DFT results

When a complex of S replacing O and a vacant Zn site in wurtzite zinc(II) oxide (P6$_{3}$mc) (ground-state configuration in each charge state) is calculated with HSE06 (remark: not checked against measurements), the relaxation volume in charge state +1 with the Fermi level at the valence band maximum is 9.5 Å³, the relaxation volume ΔV$_{rel}$ of the +1 charge state, Fermi energy at the conduction band edge is 12.1 Å³, the strain derivative of the defect formation energy, dE_f/dε, for biaxial tension in the (001) plane, q = +1, E$_{F}$ at the VBM is -114 meV/%, the lowest slope of formation energy vs. tensile strain among defect orientations, uniaxial stress along [100], charge +1, Fermi level at the valence band maximum is -56 meV/% and the upper limit over orientations of the formation energy vs. tensile strain slope, uniaxial stress along [100], charge +1, Fermi energy at the valence band edge is -1 meV/%.